Crystal; Space group; System; Method; Remark; Result; expt.
CoPd2Pt; P2/m; -; EAM (force field); -; lowest zone-centre optic mode frequency (negative when imaginary) 76.84 cm-1; -
ordered Nb0.5Ta0.5W; P4/mmm, No. 123; -; SevenNet-0 (machine-learned potential); -; "shear modulus (VRH average) 44.50 GPa; VRH-averaged elastic modulus E 126.1 GPa; elastic stiffness constant C11 310.8 GPa; elastic stiffness constant C12 219.7 GPa; elastic stiffness constant C13 224.3 GPa; elastic stiffness constant C33 307.6 GPa"; -
In8SeSTe6; Cmm2, No. 35; at 3 GPa; PBEsol0; doubtful: the step to a band edge, which was taken from another method's bands, may not hold here; calculated min. direct gap 0.981 eV; -
HfS2; P-3m1, No. 164; on the lattice of HfSe2; PBE+D3(BJ); -; lowest zone-centre optic mode frequency (negative when imaginary) 137.5 cm-1; -
Ba2TaOsO6; P4/mmm, No. 123; -; DFT (r2SCAN); -; density of states within about 0.2 eV of the Fermi energy 0.397 states/eV per atom; -
In2Ga2NAs3; Pm, No. 6; -; DFT (PBEsol); -; volume 21.8 Å3/atom; -
NaAg3Li4S4; P-43m, No. 215; -1% biaxial strain in the (001) plane; DFT (PBE); -; "density 3.796 g cm⁻³; mean NN distance 2.603 Å; minimum distance from Li to its nearest neighbors 2.580 Å; longest Li–X distance (X = first-shell neighbor) 2.626 Å; perpendicular strain ε⊥ along the (001) normal 0.937 %"; -
L10 NiFe; -; at 6 GPa; DFT (r2SCAN); -; "density of states within about 0.2 eV of the Fermi energy 0.523 states/eV per atom; Fermi-surface average of vF 5.614 10⁵ m/s; spin polarization near EF -51.37 %; max. atomic spin moment ms 2.802 Bohr magnetons"; Fe0.5Ni0.5 (alloy, Fm-3m) at ambient pressure: ordered moment 2.54 μB (single crystal, for Fe, 300 K, disordered, neutron scattering)
InAl2GaSe6; -; sheet; hybrid DFT (HSE06); -; calculated min. direct gap 1.346 eV; -
TaReSi; Ima2, No. 46; +1% biaxial strain in the (100) plane; DFT (r2SCAN); -; "density of states within about 0.4 eV of the Fermi energy 0.424 states/eV per atom; E_strained − E_unstrained 3.477 meV per atom; half-trace of the in-plane stress tensor (compression negative) 3.502 GPa"; -
KBBF (KBe2BO3F2); R32; -1.5% biaxial strain in the (0001) plane; DFT (r2SCAN); doubtful; directionally averaged hole effective mass (harmonic mean) 2.090 m_0; -
Cr2AlGaO6; R3, No. 146; -; PW91; "not the ground state; doubtful: it includes the strain energy of another functional's geometry"; ΔHf -2.27 eV per atom; -